## third intermediate in the aqueous cleavage of the Si-O bond of SiF3-OTi(OH)3 (a cluster model of a silicate of Ti) by water (helped by H3PO4), 3 further explicit waters, etchant at 1 mol/L, associative path; at this point: adduct
B3LYP-D4/C-PCM results
distance between the central Si and the leaving O: 1.739 Å

## activated complex in the gas-phase protolytic reaction between SiI<sub>3</sub>OCH<sub>3</sub> and HI that yields SiI<sub>4</sub> and CH<sub>3</sub>OH, S = 0 pathway
ωB97X-D3(BJ) results
r_Si–O (breaking bond): 1.80 Å
Mayer bond order of the scissile silicon–oxygen bond: 0.82
r_H–I (breaking bond): 2.11 Å
Mayer bond order of the scissile hydrogen–iodine bond: 0.34
incipient Si–I bond distance: 2.99 Å
Si–I Mayer bond order (forming bond): 0.50

## third transition state in the aqueous cleavage of the Si-O bond of SiF3-OZr(OH)3 (a cluster model of a silicate of Zr) by acid hydrolysis with H3O⁺, 3 further explicit waters, etchant at 1 mol/L, associative path; at this point: Si-O breaks
B3LYP-D4/C-PCM results
distance between the central Si and the leaving O: 2.496 Å
unsigned wavenumber of the imaginary mode: 94 cm⁻¹

## second transition state in the aqueous cleavage of the Si-O bond of SiF-O at a corner of the cube Si8O12, whose other corners bear H (a cluster model of SiO2) by HF2⁻, 3 further explicit waters, etchant at 1 mol/L, associative path; at this point: Si-F forms and H transfer
B3LYP-D4/C-PCM results
distance between the central Si and the leaving O: 1.755 Å
unsigned wavenumber of the imaginary mode: 156 cm⁻¹
Si···F distance for the bond being formed: 2.203 Å
angle between the forming bond and the leaving-group bond: 83 deg

## the first intermediate in the aqueous cleavage of the Si-O bond of Si(OSiH3)F2-OSiH3 (a cluster model of SiO2) by HF2⁻, 4 further explicit waters, etchant at 1 mol/L, associative path; at this point: adduct
B3LYP-D4/C-PCM results
distance between the central Si and the leaving O: 1.672 Å

## aqueous HF + SiF<sub>3</sub>-OSi(OH)<sub>3</sub> (SiO<sub>2</sub> cluster model), fourth transition state of Si-O bond cleavage, 4 further explicit waters, etchant at 1 mol/L, associative path; at this point: Si-O breaks
B3LYP-D4/C-PCM results
distance between the central Si and the leaving O: 3.071 Å
unsigned wavenumber of the imaginary mode: 44 cm⁻¹

## the second intermediate in the aqueous cleavage of the Si-O bond of Si(OH)F2-OSiH3 (a cluster model of SiO2) by acid hydrolysis with H3O⁺, 6 further explicit waters, etchant at 1 mol/L, associative path; at this point: adduct
B3LYP-D4/C-PCM results
distance between the central Si and the leaving O: 1.654 Å

## second transition state in the aqueous cleavage of the Si-O bond of SiF-O at a corner of the cube Si8O12, whose other corners bear H (a cluster model of SiO2) by HF with H3O⁺, 3 further explicit waters, etchant at 1 mol/L, its parts already together, associative path; at this point: Si-O breaks and H transfer
B3LYP-D4/C-PCM results
distance between the central Si and the leaving O: 1.886 Å
unsigned wavenumber of the imaginary mode: 525 cm⁻¹

## product complex of the gas-phase reaction Hf(CH3O)(MeCp)2(CH3) + SiH(NH2)3 → HfH(MeCp)2(CH3) + Si(NH2)3(OCH3), singlet; second reactant: a molecular model of a hydride on nitride; surface modeled: silicon nitride
ωB97X-D3(BJ) results
Si-O internuclear distance for the bond formed in going from reactants to products: 1.64 Å
MBO of the Si–O bond that forms in the reaction: 1.16

## third intermediate in the aqueous cleavage of the Si-O bond of SiF3-OAl(OH)3⁻ (a cluster model of a silicate of Al) by H3PO4, 3 further explicit waters, etchant at 1 mol/L, associative path; at this point: adduct
B3LYP-D4/C-PCM results
distance between the central Si and the leaving O: 1.836 Å

## intermediate state in Si-O bond cleavage by OH⁻(aq) in SiO<sub>2</sub> represented by the cluster SiF<sub>3</sub>-OSiH<sub>3</sub>, 1 further explicit water, etchant at 1 mol/L, associative path; at this point: adduct
B3LYP-D4/C-PCM results
distance between the central Si and the leaving O: 1.674 Å

## second transition state in the aqueous cleavage of the Si-O bond of Si(CF3)(OH)2-OSiH3 (a cluster model of a low-k film or a silane's monolayer) by OH⁻, 3 further explicit waters, etchant at 1 mol/L, associative path; at this point: Si-O breaks
B3LYP-D4/C-PCM results
distance between the central Si and the leaving O: 2.410 Å
unsigned wavenumber of the imaginary mode: 144 cm⁻¹

## the second intermediate in the aqueous cleavage of the Si-O bond of SiF3-OSiH3 (a cluster model of SiO2) by F⁻, 6 further explicit waters, etchant at 1 mol/L, associative path; at this point: adduct
B3LYP-D4/C-PCM results
distance between the central Si and the leaving O: 1.741 Å

## third intermediate in the aqueous cleavage of the Si-O bond of SiF3-OSi(NH2)3 (a cluster model of silicon oxynitride) by H3PO4, 3 further explicit waters, etchant at 1 mol/L, associative path; at this point: adduct
B3LYP-D4/C-PCM results
distance between the central Si and the leaving O: 1.775 Å

## the first transition state in the aqueous cleavage of the Si-O bond of Si(OSiH3)(CH3)2-OSiH3 (a cluster model of a low-k organosilicate) by OH⁻ with N(CH3)4⁺, 3 further explicit waters, etchant at 1 mol/L, its parts already together, associative path; at this point: Si-O forms
B3LYP-D4/C-PCM results
distance between the central Si and the leaving O: 1.669 Å
unsigned wavenumber of the imaginary mode: 108 cm⁻¹
Si···O distance for the bond being formed: 2.452 Å
angle between the forming bond and the leaving-group bond: 82 deg

## second transition state in the aqueous cleavage of the Si-O bond of Si(OSiH3)(OH)2-OH (a cluster model of SiO2) by two HF, 3 further explicit waters, etchant at 1 mol/L, its parts already together, associative path; at this point: 3 H transfers
B3LYP-D4/C-PCM results
distance between the central Si and the leaving O: 1.673 Å
unsigned wavenumber of the imaginary mode: 503 cm⁻¹

## the fourth transition state in the aqueous cleavage of the Si-O bond of SiF3-OAl(OH)3⁻ (a cluster model of a silicate of Al) by water (helped by H3PO4), 3 further explicit waters, etchant at 1 mol/L, associative path; at this point: H transfer
B3LYP-D4/C-PCM results
distance between the central Si and the leaving O: 1.791 Å
unsigned wavenumber of the imaginary mode: 654 cm⁻¹

## second TS in the H<sub>3</sub>O⁺-mediated acidic hydrolysis of the Si-O linkage of Si(OH)<sub>3</sub>-OSiH<sub>3</sub>, a SiO<sub>2</sub> cluster, in water, 4 further explicit waters, etchant at 1 mol/L, associative path; at this point: H transfer
B3LYP-D4/C-PCM results
distance between the central Si and the leaving O: 1.817 Å
unsigned wavenumber of the imaginary mode: 346 cm⁻¹

## the second transition state in the aqueous cleavage of the Si-O bond of Si(OSi(OH)3)F2-OSi(OH)3 (a cluster model of SiO2) by acid hydrolysis with H3O⁺, 3 further explicit waters, etchant at 1 mol/L, associative path; at this point: H transfer
B3LYP-D4/C-PCM results
distance between the central Si and the leaving O: 1.776 Å
unsigned wavenumber of the imaginary mode: 286 cm⁻¹

## first transition state in the aqueous cleavage of the Si-O bond of SiF3-OZr(OH)3 (a cluster model of a silicate of Zr) by H3PO4, 3 further explicit waters, etchant at 1 mol/L, associative path; at this point: Si-O forms
B3LYP-D4/C-PCM results
distance between the central Si and the leaving O: 1.569 Å
unsigned wavenumber of the imaginary mode: 57 cm⁻¹
Si···O distance for the bond being formed: 2.606 Å
angle between the forming bond and the leaving-group bond: 84 deg

## TS2 for Si–O bond cleavage in Si(OH)<sub>2</sub>F-OSiH<sub>3</sub> (SiO<sub>2</sub> cluster model) by aqueous OH⁻, 6 further explicit waters, etchant at 1 mol/L, associative path; at this point: H transfer
B3LYP-D4/C-PCM results
distance between the central Si and the leaving O: 1.664 Å
unsigned wavenumber of the imaginary mode: 648 cm⁻¹

## second intermediate species formed when an aqueous H<sub>2</sub>F<sub>3</sub>⁻ ion breaks the silicon–oxygen bond of the SiO<sub>2</sub> model compound Si(OSiH<sub>3</sub>)<sub>3</sub>-OSiH<sub>3</sub>, 3 further explicit waters, etchant at 1 mol/L, associative path; at this point: adduct
B3LYP-D4/C-PCM results
distance between the central Si and the leaving O: 1.861 Å
new Si–F bond length: 1.721 Å
∠(new ligand–central atom–leaving group): 178 deg

## intermediate in the aqueous cleavage of the Si-O bond of Si(CH3)(OH)2-OSiH3 (a cluster model of a low-k organosilicate) by H3PO4, 1 further explicit water, etchant at 1 mol/L, associative path; at this point: adduct
B3LYP-D4/C-PCM results
distance between the central Si and the leaving O: 2.081 Å

## second transition state in the aqueous cleavage of the Si-O bond of Si(CH2OH)(OH)2-OSiH3 (a cluster model of a low-k film or a silane's monolayer) by H3PO4, 3 further explicit waters, etchant at 1 mol/L, associative path; at this point: H transfer
B3LYP-D4/C-PCM results
distance between the central Si and the leaving O: 1.830 Å
unsigned wavenumber of the imaginary mode: 359 cm⁻¹